DFT results

Task: estimate the DD-r²SCAN result for a Ti interstitial (Ti_i) in baddeleyite-type HfO2 (net spin 0 μB at charge +2 and 1 μB at charge +1) (remark: the spin is unsure; a lower electronic state was found).
Answer: (2+/+) double donor level above the valence band 4.61 eV and (2+/+) double donor level below the conduction band 1.97 eV

Q: What does HSE06 hybrid DFT give for substitutional Ir on the Si site (Ir_Si) in 4H-SiC (on the hexagonal site of Si, net spin 2 μB at charge -1 and 3 μB at charge -2)?
A: The (-/2-) double acceptor level above the valence band is 2.80 eV and the (-/2-) double acceptor level below the conduction band is 0.34 eV.